Computed values

(101) face of low cristobalite (SiO₂) bearing 4.9 F atoms per nm², etch step (*O)3SiF + CF4(g) → (*O)2SiF2 + *OCF3 (CF4 breaking the Si-O back bond), 1.63 nm² supercell by transition-state theory on HSE06-D3(BJ)//r²SCAN+rVV10 (remark: r2SCAN+rVV10 missed its lab check on barriers) -> base-10 logarithm of the reaction rate in s⁻¹ per unoccupied site, starting from the gaseous reactant at 1 Torr and 25 °C -58.7, base-10 logarithm of the reaction rate in s⁻¹ per unoccupied site, starting from the gaseous reactant at 1 Torr and 250 °C -32.5, base-10 logarithm of the reaction rate in s⁻¹ per unoccupied site, starting from the gaseous reactant at 1 Torr and 600 °C -18.3, log10 k (k in s⁻¹, reaction from the adsorbed state, 25 °C) -50.6
Ge(100)-(2×1), with one H on each dimer atom, reaction Ge-H* + HfCl4 → Ge-Cl* + HfHCl3 (ligand's swap with surface hydrogen), 1.28 nm² cell by transition-state theory on HSE06-D3(BJ)//r²SCAN+rVV10 (remark: not checked against measurements; the products lie above the transition state) -> log₁₀ of the rate of crossing the barrier from the gas, per free site, in s⁻¹, at p = 1 Torr and T = 100 °C -5.9, log₁₀ of the rate of crossing the barrier from the gas, per free site, in s⁻¹, at p = 1 Torr and T = 200 °C -4.5, log₁₀ of the rate of crossing the barrier from the gas, per free site, in s⁻¹, at p = 1 Torr and T = 300 °C -3.5, log₁₀ of the rate of crossing the barrier from the gas, per free site, in s⁻¹, at p = 1 Torr and T = 400 °C -2.8, log10 of the surface reaction rate constant in s⁻¹, starting from the adsorbed state, at 100 °C -4.2, log10 of the surface reaction rate constant in s⁻¹, starting from the adsorbed state, at 200 °C -0.7
Si(100) 2×1 with both atoms of every dimer bearing one H, etch step (*Ge)2(*SiH)SiF + HF(g) → (*Ge)2SiF2 + *SiH2 (HF breaking the Si-Si dimer bond; Ge in place of two of the site's Si neighbours), surface unit cell of 1.18 nm² by transition-state theory on RPBE//r²SCAN+rVV10 (remark: r2SCAN+rVV10 missed its lab check on barriers) -> log10 of the rate per vacant site in s⁻¹ for barrier crossing from the gas phase, 1 Torr and 25 °C -20.3, log10 of the rate per vacant site in s⁻¹ for barrier crossing from the gas phase, 1 Torr and 250 °C -10.2, log10 of the rate per vacant site in s⁻¹ for barrier crossing from the gas phase, 1 Torr and 600 °C -4.7
bare silicon (001) wafer surface, 2×1 reconstructed, reaction AsH3(g) → AsH2* + H* (dissociative adsorption; AsH2 goes to the Si atom and H to the Ge atom) at neighbouring atoms of two dimers in one row (bare Si and bare Ge), surface cell area 2.36 nm² by transition-state theory on RPBE//r²SCAN+rVV10 (remark: r2SCAN+rVV10 missed its lab check on barriers; a state with two lone dangling bonds may have a lower, spin-polarized form) -> log₁₀ of the rate of crossing the barrier from the gas, per free site, in s⁻¹, at p = 1 Torr and T = 600 °C 1.7, log₁₀ of the rate of crossing the barrier from the gas, per free site, in s⁻¹, at p = 1 Torr and T = 800 °C 1.9, log₁₀ of the rate of crossing the barrier from the gas, per free site, in s⁻¹, at p = 1 Torr and T = 1000 °C 2.0, log10 of the surface reaction rate constant in s⁻¹, starting from the adsorbed state, at 400 °C 9.8, log10 of the surface reaction rate constant in s⁻¹, starting from the adsorbed state, at 600 °C 10.4, log10 of the surface reaction rate constant in s⁻¹, starting from the adsorbed state, at 800 °C 10.8